DFT results

Q: What does PBEsol give for boron interstitial migration in ferroelectric orthorhombic HfO2 (path: the lowest for long-range travel along one line, charge -1) (remark: a rival form or path lies close; not checked against measurements)?
A: The lowest principal value of the saddle's elastic dipole less the ground state's orientation average (positive if it expands the crystal) is -4.4 eV, the middle principal value of the saddle's elastic dipole less the ground state's orientation average (positive if it expands the crystal) is 3.5 eV and the highest principal value of the saddle's elastic dipole less the ground state's orientation average (positive if it expands the crystal) is 16.0 eV.

Task: estimate the r2SCAN result for Al migration by the interstitial mechanism in 4H-SiC [P63mc] (path: the lowest for long-range travel within one plane, charge +1) (remark: a rival form or path lies close; not checked against measurements).
Answer: lowest principal value of the saddle's elastic dipole less the ground state's orientation average (positive if it expands the crystal) -12.4 eV, middle principal value of the saddle's elastic dipole less the ground state's orientation average (positive if it expands the crystal) -3.7 eV and highest principal value of the saddle's elastic dipole less the ground state's orientation average (positive if it expands the crystal) 20.1 eV